Calculated properties

[MACE-MPA-0 (machine-learned potential)] rhombohedral Ga6InP7 [#160] (remark: without LO-TO splitting): highest Γ-point phonon frequency = 365 cm-1
[DFT-PBEsol] monoclinic Ni3HfSi4 [#6]: E_form = -0.51 eV/atom
[DFT (r2SCAN)] rhombohedral C4Si [#160], +2.4% [0001] uniaxial strain, lateral dimensions fixed: hole effective mass (harmonic mean over directions) = 0.517 m₀, energy relative to the unstrained structure = 11.12 meV/atom, longitudinal stress in uniaxial tension (+) or compression (−) = 19.31 GPa
[hybrid DFT (HSE06)] cubic RuNb7 [#229], +3% [001] uniaxial strain: mean atomic volume = 17.3 A^3/atom
[DFT (r2SCAN)] rhombohedral Ag3Ca4Ge [#166], +1.6% [11-20] uniaxial strain: mean atomic volume = 24.8 A^3/atom
[rev-vdW-DF2] rhombohedral Sb4SSe3Te2 [#160] (remark: doubtful: the gap is so narrow that the bands may be inverted): conduction-band effective mass = 0.47 m₀
[hybrid DFT (HSE06)] tetragonal W7Nb [#123]: mean atomic volume = 16.0 A^3/atom
[SevenNet-0 (machine-learned potential)] Sr2ZrSnO6 [P21/c]: compression modulus = 145 GPa
[DFT (r2SCAN)] trigonal Al4Ti8CN3 [#164], -3% [1-100] uniaxial strain: calculated VBM–CBM gap = 0.00 eV
[hybrid DFT (HSE06)] orthorhombic Al4Ga2P3Sb3 [#25]: E_form = -0.38 eV/atom
[PET-OMat-S (machine-learned potential)] Ni2AuAgSb4 [P2/m]: compression modulus = 88 GPa
[mBEEF] monoclinic TiPd3TeSe7 [#8]: mean density of states in a window of roughly ±0.4 eV centred on EF = 0.323 states/eV per atom